alpha-cristobalite SiO2 (101) surface carrying 4.9 × 10¹⁴ single silanols/cm², band of the Si-O stretch of OH bonded to Si (mixed with the bend of OH bonded to Si; motion of the slab's own bonds; the highest in wavenumber of 3 such; one mode per cell) at the reacting site after the step O-HfBr3* + H → O-HfBr2* + HBr (earlier: HfBr4 binds at O-H and loses Br as HBr), 1.6 nm² cell; rev-vdW-DF2 (remark: the product may have lower forms); mean internuclear distance r of the bonds taking part in the stretch 1.633 Å